Computed values

When Σ3 (111)[1-10] symmetric tilt grain-boundary diffusion of the substitutional Ta–vacancy pair, vacancy on Al sites, in CsCl-type IrAl is calculated with PBEsol (remark: not checked against measurements), the segregation energy relative to the same defect in bulk IrAl (negative = favourable) is -0.34 eV.